Compound  Space group  Method  Result
larnite (dicalcium silicate)  -  DFT (r2SCAN)  computed lowest direct bandgap 5.64 eV
CaYBiSe$_{4}$  Pnma  hybrid DFT (HSE06)  computed lowest direct bandgap 2.41 eV; computed band gap in the presence of spin-orbit coupling 1.77 eV
AuGa$_{3}$(NO$_{2}$)$_{4}$(NO$_{3}$)$_{16}$  C2  hybrid DFT (HSE06)  computed lowest direct bandgap 3.62 eV
K$_{2}$SnAs$_{2}$  Ibam  r2SCAN+rVV10  computed lowest direct bandgap 1.35 eV